Ce-doped m-ZrO₂ (P21/c), 6.25 cat% Ce, εxx = εyy = +3% referred to the polar phase's (001) plane, this phase's own lowest-energy orientation, one SQS realization, Zr₃₀Ce₂O₆₄ | r2SCAN+rVV10 | effective coordination number around Ce: 6.6 | mean Ce bond length: 2.258 Å | effective coordination number around Zr: 6.6 | mean Zr bond length: 2.149 Å | effective coordination number around O: 3.4 | mean O bond length: 2.157 Å
Pca2₁ HfO₂ with 6.25% Ce on the cation sites, εxx = εyy = +1% referred to the polar phase's (111) plane, this phase's own lowest-energy orientation, one SQS realization, Hf₃₀Ce₂O₆₄ | r2SCAN+rVV10 | effective coordination number around Ce: 6.7 | mean Ce bond length: 2.267 Å | effective coordination number around Hf: 6.7 | mean Hf bond length: 2.140 Å | effective coordination number around O: 3.4 | mean O bond length: 2.145 Å
Ce-doped Pbcn Hf₀.₅Zr₀.₅O₂ (3.12 cat.% Ce), unstressed, disorder represented by a single Zr₁₆Hf₁₅CeO₆₄ quasirandom cell | r2SCAN+rVV10 | effective coordination number around Ce: 5.8 | mean Ce bond length: 2.231 Å | effective coordination number around Hf: 5.8 | mean Hf bond length: 2.083 Å | effective coordination number around Zr: 5.8 | mean Zr bond length: 2.096 Å